junction between GaAs0.1875P0.8125 and AlP on GaP(001) by HSE06 with spin–orbit coupling => ΔE_c (AlP relative to GaAs0.1875P0.8125) -0.592 eV, ΔE_v (GaAs0.1875P0.8125 relative to AlP) 0.754 eV, calculated band gap of GaAs0.1875P0.8125 2.042 eV, calculated band gap of AlP 2.204 eV
junction between Si0.25Ge0.65625Sn0.09375 and Ge on Ge(001) by HSE06 with spin–orbit coupling => ΔE_c (Ge relative to Si0.25Ge0.65625Sn0.09375) -0.047 eV, ΔE_v (Si0.25Ge0.65625Sn0.09375 relative to Ge) -0.028 eV, calculated band gap of Si0.25Ge0.65625Sn0.09375 0.791 eV, calculated band gap of Ge 0.716 eV
In0.5Al0.0625Ga0.4375As/In0.25Al0.75As0.875Sb0.125 on InP(001) by HSE06 with spin–orbit coupling => ΔE_c (In0.25Al0.75As0.875Sb0.125 relative to In0.5Al0.0625Ga0.4375As) 0.762 eV, ΔE_v (In0.5Al0.0625Ga0.4375As relative to In0.25Al0.75As0.875Sb0.125) 0.151 eV, calculated band gap of In0.5Al0.0625Ga0.4375As 0.742 eV, calculated band gap of In0.25Al0.75As0.875Sb0.125 1.655 eV
CdSe0.625Te0.375/Zn0.3125Mg0.6875Te on MgSe0.4375Te0.5625(001) by HSE06 with spin–orbit coupling => ΔE_c (Zn0.3125Mg0.6875Te relative to CdSe0.625Te0.375) 1.264 eV, ΔE_v (CdSe0.625Te0.375 relative to Zn0.3125Mg0.6875Te) 0.138 eV, calculated band gap of CdSe0.625Te0.375 1.128 eV, calculated band gap of Zn0.3125Mg0.6875Te 2.530 eV
junction between Zn0.75Mg0.25S0.5Se0.5 and ZnSe on GaAs(001) by HSE06 with spin–orbit coupling => ΔE_c (ZnSe relative to Zn0.75Mg0.25S0.5Se0.5) -0.121 eV, ΔE_v (Zn0.75Mg0.25S0.5Se0.5 relative to ZnSe) -0.457 eV, calculated band gap of Zn0.75Mg0.25S0.5Se0.5 2.896 eV, calculated band gap of ZnSe 2.318 eV
junction between In0.6875Al0.3125As0.75P0.25 and In0.375Al0.3125Ga0.3125As on InP(001) by HSE06 with spin–orbit coupling => ΔE_c (In0.375Al0.3125Ga0.3125As relative to In0.6875Al0.3125As0.75P0.25) -0.024 eV, ΔE_v (In0.6875Al0.3125As0.75P0.25 relative to In0.375Al0.3125Ga0.3125As) -0.085 eV, calculated band gap of In0.6875Al0.3125As0.75P0.25 1.236 eV, calculated band gap of In0.375Al0.3125Ga0.3125As 1.127 eV
In0.5625Ga0.4375As0.125P0.875/Al0.75Ga0.25As0.6875P0.3125 on GaAs(110) by HSE06 with spin–orbit coupling => ΔE_c (Al0.75Ga0.25As0.6875P0.3125 relative to In0.5625Ga0.4375As0.125P0.875) 0.082 eV, ΔE_v (In0.5625Ga0.4375As0.125P0.875 relative to Al0.75Ga0.25As0.6875P0.3125) 0.194 eV, calculated band gap of In0.5625Ga0.4375As0.125P0.875 1.696 eV, calculated band gap of Al0.75Ga0.25As0.6875P0.3125 1.971 eV
junction between Cd0.375Mg0.625S0.0625Te0.9375 and CdTe on CdTe(001) by HSE06 with spin–orbit coupling => ΔE_c (CdTe relative to Cd0.375Mg0.625S0.0625Te0.9375) -0.529 eV, ΔE_v (Cd0.375Mg0.625S0.0625Te0.9375 relative to CdTe) -0.356 eV, calculated band gap of Cd0.375Mg0.625S0.0625Te0.9375 2.151 eV, calculated band gap of CdTe 1.266 eV
junction between In0.25Al0.75Sb and In0.875Al0.125As0.875Sb0.125 on InAs(001) by HSE06 with spin–orbit coupling => ΔE_c (In0.875Al0.125As0.875Sb0.125 relative to In0.25Al0.75Sb) -1.194 eV, ΔE_v (In0.25Al0.75Sb relative to In0.875Al0.125As0.875Sb0.125) 0.346 eV, calculated band gap of In0.25Al0.75Sb 1.226 eV, calculated band gap of In0.875Al0.125As0.875Sb0.125 0.378 eV
junction between KTaO3 and Sr0.5Pb0.5HfO3 on Sr0.5Pb0.5HfO3(001) by a dielectric-dependent hybrid with spin–orbit coupling (remark: this method failed a lab check: barrier for electrons) => ΔE_c (Sr0.5Pb0.5HfO3 relative to KTaO3) 1.466 eV
AlSb/InP0.75Sb0.25 on GaSb(001) by HSE06 with spin–orbit coupling => ΔE_c (InP0.75Sb0.25 relative to AlSb) -0.992 eV, ΔE_v (AlSb relative to InP0.75Sb0.25) 0.158 eV, calculated band gap of AlSb 1.456 eV, calculated band gap of InP0.75Sb0.25 0.622 eV
junction between AlAs0.9375P0.0625 and In0.1875Al0.5Ga0.3125P on GaAs(110) by HSE06 with spin–orbit coupling => ΔE_c (In0.1875Al0.5Ga0.3125P relative to AlAs0.9375P0.0625) 0.017 eV, ΔE_v (AlAs0.9375P0.0625 relative to In0.1875Al0.5Ga0.3125P) 0.084 eV, calculated band gap of AlAs0.9375P0.0625 1.986 eV, calculated band gap of In0.1875Al0.5Ga0.3125P 2.087 eV
AgTaO3/La0.5Y0.5Al0.25In0.75O3 on GdScO3(001) by a dielectric-dependent hybrid with spin–orbit coupling (remark: this method failed a lab check: barrier for electrons) => ΔE_c (La0.5Y0.5Al0.25In0.75O3 relative to AgTaO3) 1.493 eV
junction between In0.5Al0.5As0.4375P0.5625 and In0.3125Ga0.6875As0.875P0.125 on InP(001) by HSE06 with spin–orbit coupling => ΔE_c (In0.3125Ga0.6875As0.875P0.125 relative to In0.5Al0.5As0.4375P0.5625) -0.676 eV, ΔE_v (In0.5Al0.5As0.4375P0.5625 relative to In0.3125Ga0.6875As0.875P0.125) -0.455 eV, calculated band gap of In0.5Al0.5As0.4375P0.5625 1.802 eV, calculated band gap of In0.3125Ga0.6875As0.875P0.125 0.672 eV
junction between GaN and In0.125Al0.5Ga0.375N on GaN(0001) by HSE06 with spin–orbit coupling => ΔE_c (In0.125Al0.5Ga0.375N relative to GaN) 0.154 eV, calculated band gap of GaN 3.223 eV, calculated band gap of In0.125Al0.5Ga0.375N 3.509 eV
junction between InP and In0.875Ga0.125P on AlP0.4375Sb0.5625(001) by HSE06 with spin–orbit coupling => ΔE_c (In0.875Ga0.125P relative to InP) 0.011 eV, ΔE_v (InP relative to In0.875Ga0.125P) -0.006 eV, calculated band gap of InP 1.392 eV, calculated band gap of In0.875Ga0.125P 1.397 eV
junction between In0.1875Ga0.8125As0.5P0.5 and GaAs on GaAs(001) by HSE06 with spin–orbit coupling => ΔE_c (GaAs relative to In0.1875Ga0.8125As0.5P0.5) -0.097 eV, ΔE_v (In0.1875Ga0.8125As0.5P0.5 relative to GaAs) -0.192 eV, calculated band gap of In0.1875Ga0.8125As0.5P0.5 1.594 eV, calculated band gap of GaAs 1.304 eV
In0.1875Ga0.8125As/GaAs0.625Sb0.375 on In0.3125Al0.6875As(001) by HSE06 with spin–orbit coupling => ΔE_c (GaAs0.625Sb0.375 relative to In0.1875Ga0.8125As) 0.272 eV, ΔE_v (In0.1875Ga0.8125As relative to GaAs0.625Sb0.375) -0.332 eV, calculated band gap of In0.1875Ga0.8125As 0.840 eV, calculated band gap of GaAs0.625Sb0.375 0.780 eV
junction between Al0.1875Ga0.8125Sb and InAs0.875Sb0.125 on Al0.125Ga0.875Sb(001) by HSE06 with spin–orbit coupling => ΔE_c (InAs0.875Sb0.125 relative to Al0.1875Ga0.8125Sb) -1.004 eV, ΔE_v (Al0.1875Ga0.8125Sb relative to InAs0.875Sb0.125) 0.344 eV, calculated band gap of Al0.1875Ga0.8125Sb 0.794 eV, calculated band gap of InAs0.875Sb0.125 0.134 eV
junction between InAs0.3125P0.6875 and InAs0.75P0.25 on GaSb(001) by HSE06 with spin–orbit coupling => ΔE_c (InAs0.75P0.25 relative to InAs0.3125P0.6875) -0.188 eV, ΔE_v (InAs0.3125P0.6875 relative to InAs0.75P0.25) -0.102 eV, calculated band gap of InAs0.3125P0.6875 0.725 eV, calculated band gap of InAs0.75P0.25 0.435 eV
junction between InAs0.125Sb0.875 and InSb on InAs0.125Sb0.875(110) by HSE06 with spin–orbit coupling (remark: a layer has next to no gap) => ΔE_c (InSb relative to InAs0.125Sb0.875) 0.219 eV, ΔE_v (InAs0.125Sb0.875 relative to InSb) -0.090 eV, calculated band gap of InAs0.125Sb0.875 -0.019 eV, calculated band gap of InSb 0.110 eV
La0.5Bi0.5GaO3/Sr0.5Ca0.5TiO3 on La0.5Bi0.5GaO3(001) by a dielectric-dependent hybrid with spin–orbit coupling (remark: this method failed a lab check: barrier for electrons) => ΔE_c (Sr0.5Ca0.5TiO3 relative to La0.5Bi0.5GaO3) -0.885 eV
junction between In0.125Ga0.875Sb and InAs on GaSb(001) by HSE06 with spin–orbit coupling => ΔE_c (InAs relative to In0.125Ga0.875Sb) -0.807 eV, ΔE_v (In0.125Ga0.875Sb relative to InAs) 0.616 eV, calculated band gap of In0.125Ga0.875Sb 0.453 eV, calculated band gap of InAs 0.263 eV
junction between SrZr0.25Ti0.75O3 and AgNb0.5Sb0.5O3 on AgNb0.5Sb0.5O3(001) by a dielectric-dependent hybrid with spin–orbit coupling (remark: this method failed a lab check: barrier for electrons) => ΔE_c (AgNb0.5Sb0.5O3 relative to SrZr0.25Ti0.75O3) 0.166 eV